DFT results

- CsIn3 in I-4m2: r²SCAN formation energy -0.28 eV per atom
- CCsNO in R3c, ISPIN = 1: r²SCAN formation energy -1.10 eV per atom
- AgBr3Ca in R3c: r2SCAN+rVV10 formation energy -1.53 eV per atom
- BiTe3Y in R3m: r2SCAN+rVV10 formation energy -0.95 eV per atom
- H2Sc2Si in P-3m1: r²SCAN formation energy -0.61 eV per atom
- H2Ir3Pd3Pt4 in P-4m2: GGA-PBEsol formation energy -0.05 eV per atom
- Ni3V in P63/mmc: r²SCAN formation energy -0.20 eV per atom
- C4O4Ti7 in P3m1: r2SCAN+rVV10 formation energy -1.95 eV per atom